{"compound": "Cu(hfac)(vtms) adsorbed on Al-terminated θ-CuAl2(001) precovered with 1.6 CH3CH(CH2)CH3 per nm²", "system": "1.83 nm² cell, hfac: hexafluoroacetylacetonate, vtms: vinyltrimethylsilane, SiC5H12", "method": "optB88-vdW//rev-vdW-DF2", "remark": "the same calculation in rev-vdW-DF2 missed its lab check on clean surfaces; the layer has a lower arrangement that the search missed", "binding energy to the surface (negative if bound) [eV]": -4.09}
{"compound": "CH₄ on vicinal-silanol-terminated α-quartz SiO₂(10-10) (7.6 silanols per nm²)", "system": "adsorbed as the whole molecule, 0.76 per square nanometre", "method": "RPBE-D3//r2SCAN+rVV10", "remark": "the same calculation in r2SCAN+rVV10 missed its lab check", "ΔE_ads (negative means binding) [eV]": -0.14}
{"compound": "ZrCl4 adsorbed on TiN(111), with a full layer of F in the places of the next N", "system": "coverage 1.08 per nm², intact", "method": "r2SCAN+rVV10", "remark": "not checked against measurements; an idealized termination; at best metastable, as a reacted form is lower in r2SCAN+rVV10", "ΔE_ads (negative means binding) [eV]": -0.44}
{"compound": "Al(CH₃)₃ on Mo(321) with 5.4 preadsorbed Al atoms per nm²", "system": "1.11 nm² surface supercell", "method": "RPBE//rev-vdW-DF2", "remark": "the same calculation in rev-vdW-DF2 missed its lab check on clean surfaces; an adsorbed state may be short-lived; it may split as it lands", "binding energy to the surface (negative if bound) [eV]": -0.36, "ΔE_ads relative to the clean surface (positive = weaker adsorption) [eV]": 0.93}
{"compound": "Si₂H₆ adsorbate on tetragonal WSi₂(112) (Si termination) precovered with N(CH₃)₂ at 4.0 nm⁻²", "system": "1.24 nm² surface supercell", "method": "optB88-vdW//rev-vdW-DF2", "remark": "the same calculation in rev-vdW-DF2 missed its lab check on clean surfaces", "binding energy to the surface (negative if bound) [eV]": -0.46, "ΔE_ads relative to the clean surface (positive = weaker adsorption) [eV]": 0.00}
{"compound": "Si₂H₆ on Si-terminated CoSi₂(111) with 1.3 iPr-amd nm⁻² preadsorbed", "system": "1.49 nm² cell, iPr-amd: N,N'-diisopropylacetamidinate", "method": "rev-vdW-DF2", "remark": "this method missed its lab check on clean surfaces", "binding energy to the surface (negative if bound) [eV]": -0.32}
{"compound": "MoF₆ on the fluorinated rutile SnO₂(110) surface carrying 4.7 terminal and 4.7 bridging F atoms per nm²", "system": "adsorbed as the whole molecule, 0.78 per square nanometre", "method": "r2SCAN+rVV10", "remark": "not checked against measurements; depends on the slab's thickness", "ΔE_ads (negative means binding) [eV]": -0.39}
{"compound": "C₂H₂/ZrSi₂(021) (c < a < b setting, Si-terminated)", "method": "RPBE//rev-vdW-DF2", "remark": "the same calculation in rev-vdW-DF2 missed its lab check", "binding energy to the surface (negative if bound) [eV]": -1.90, "energy of formation from CH₄(g) and H₂(g) [eV]": 2.64}